Task: estimate the harmonic transition-state theory on r²SCAN+rVV10//rev-vdW-DF2 result for the decomposition of H2O* to OH* + H* over Ir(211) in the presence of coadsorbed cyclopentadienyl (Cp) at 1.6 nm⁻² (1.82 nm² cell) (remark: the same calculation in rev-vdW-DF2 missed its lab check on clean surfaces' barriers; any barrier to entering the layer is left out).
Answer: log10 γ (reaction probability per gas-phase collision with the surface, no blocking by the layer, 300 °C) -0.3

Q: What does DFT (PBEsol) give for an ordered substitutional alloy with Si occupying 1/8 of the Ga sites in GaAs in F-43m, No. 216 (neutral Ga7SiAs8 cell of symmetry F-43m, in shear on (111) along [11-2], other stresses relaxed) (remark: not checked against measurements; another distortion may set in much earlier; earlier instabilities weren't tested)?
A: The theoretical shear strength at the first true-stress peak is 4.09 GPa, the engineering shear strain γ at the ideal shear strength is 35 % and the relative change in theoretical shear strength compared with the undoped material is -18.8 %.

Task: estimate the LAK on r²SCAN geometries result for an O atom (bonded to 4 Zn; 3.27 Å from the defect) at interstitial H (charge +1; as a hydroxyl; nearest metals Zn at 2.5 Å, Ga at 2.5 Å, Zn at 2.5 Å, Zn at 2.6 Å and Zn at 2.7 Å) in amorphous Ga-Zn oxide (Ga:Zn = 1:5) (remark: such values missed their lab check; a learned potential made the glass).
Answer: ¹⁷O quadrupole coupling constant (C_Q) 1.48 MHz

Q: What does ωB97M-V/SMD//B3LYP-D4 give for the H2SO4-promoted aqueous-phase hydrolysis of the Si-O linkage in the Si(OSiH3)3-OH cluster representing SiO2 (3 further explicit waters, etchant at 1 mol/L, its parts already together, associative path) (remark: this method missed its lab check)?
A: The in vacuo electronic energy contribution to the free energy of activation at 25 °C is -36.0 kJ/mol, the implicit solvation term in ΔG‡ (25 °C) is 43.5 kJ/mol, the zero-point correction to the Gibbs free energy barrier at 25 °C is 7.6 kJ/mol, the thermal enthalpy component of the free energy barrier at 25 °C is 0.9 kJ/mol and the -TΔS term in the Gibbs free energy barrier at 25 °C is 56.8 kJ/mol.

Q: What does r²SCAN+rVV10 give for a 5-atom Bi cluster on Mo(110), with half a layer of O in threefold hollows (2×1) (remark: this method missed its lab check; reactions weren't searched for, so a lower one may exist)?
A: The energy of a surface-bond-breaking form relative to the ground-state intact form is -0.07 eV.

Q: What does PBEsol on HSE06 geometries give for a pair made of a Si atom occupying a B lattice site and an O atom occupying a N lattice site in h-BN in P6_3/mmc, No. 194 (at the measured lattice, charge -1, spin 1/2, about C1 symmetry, nucleus: Si with 2 N at 1.76 to 1.78 Å, part of the defect and with the most spin) (remark: this charge is never the stable one)?
A: The Voronoi spin population of the atom is 0.444 electrons.

Task: estimate the r²SCAN+rVV10//rev-vdW-DF2 result for the reaction MoO2Br2* → MoO2Br* + Br* on Si-terminated tetragonal MoSi2(112) precovered with 6.5 Br per nm² (1.24 nm² cell) (remark: the same calculation in rev-vdW-DF2 missed its lab check on clean surfaces' barriers; the surface itself rearranges; it may split as it lands; the layer has a lower arrangement that the search missed; no saddle, and the path may rise further).
Answer: proposed-path barrier height above the adsorbed initial state 0.85 eV

Task: estimate the B3LYP-D4/C-PCM result for the transition state in the aqueous cleavage of the Si-H bond of SiH(GeH3)2-H (a cluster model of SiGe) by HF with H3O⁺ (3 further explicit waters, etchant at 1 mol/L, its parts already together, direct path with no adduct; at this point: Si-F forms, Si-H breaks and 3 H transfers).
Answer: d(Si–H) for the bond to the leaving group 1.701 angstrom, unsigned wavenumber of the imaginary mode 906 cm^-1, incipient Si–F bond length 1.818 angstrom and entering group–reaction centre–leaving group angle 179 °